Calculated properties

We ran PBEsol on Rh2Ni3 (No. 71) (+1.5% (001) biaxial strain) and found that its V/N is 11.9 Å3/atom.
When Ag5BiO5 (No. 12) (+0.8% (001) biaxial strain) is calculated with MACE-MPA-0 (machine-learned potential), the V/N is 15.2 Å3/atom.
We ran PBEsol on Fe2Co9Pd (P3m1) and found that its V/N is 10.9 Å3/atom.
When CdGeTeO6 (No. 162) is calculated with rev-vdW-DF2, the V/N is 12.8 Å3/atom.
We ran MACE-MPA-0 (machine-learned potential) on YFeIn (C2/m) and found that its V/N is 21.8 Å3/atom.
When Zr3Ir2RhAl3 (No. 189) is calculated with OFR2, the V/N is 17.0 Å3/atom.
When MgMnPd6 (I4mm) is calculated with r2SCAN, the V/N is 15.1 Å3/atom.
When Na6CdSn2 (No. 12) (pressurized to 6 GPa) is calculated with PET-OMat-S (machine-learned potential), the V/N is 23.5 Å3/atom.
When LaNi2Ge (No. 63) (+0.8% (001) biaxial strain) is calculated with PBEsol, the V/N is 17.5 Å3/atom.
We ran r2SCAN+D3(BJ)-ATM on Mg4S2I3Br (No. 8) and found that its V/N is 26.0 Å3/atom.
When D022 VAl3 (I4/mmm) (+1% biaxial strain in the (110) plane) is calculated with MACE-MPA-0 (machine-learned potential), the V/N is 14.5 Å3/atom.
When Ba2CuAs2 (No. 36) is calculated with PBEsol, the V/N is 30.4 Å3/atom.
When Ca3Au2Zn2Sb4 (P-3m1) (+1.2% biaxial strain in the (0001) plane) is calculated with PET-MAD-S 1.6 (machine-learned potential), the V/N is 26.3 Å3/atom.
When La4SnSe3 (No. 139) (-1.5% uniaxial strain parallel to [110]) is calculated with r2SCAN, the V/N is 30.2 Å3/atom.
We ran PET-OMat-S (machine-learned potential) on TaMoAsP (Imm2) (+1.5% uniaxial strain along [100]) and found that its V/N is 16.2 Å3/atom.
When TiWMoCo (No. 44) (+0.5% uniaxial strain parallel to [010]) is calculated with HSE06, the V/N is 14.9 Å3/atom.